Simulation summary

Al in place of Hf paired with a vacancy of O at the 180° domain wall on (010) in polar orthorhombic (Pca21) HfO2, with the tetragonal pattern kept and the polar layers in register, charge +1, defect at (0, 0, 0) and (-0.25, -0.25, 0.25) of the non-polar parent's cell, 3-fold O site, one defect per 53 Å² of wall, wall moving with oxygen staying in its cation tetrahedron by LDA on r2SCAN+rVV10 geometries (remark: not checked against measurements) => total barrier to moving the same area of domain wall with no defect present 0.191 eV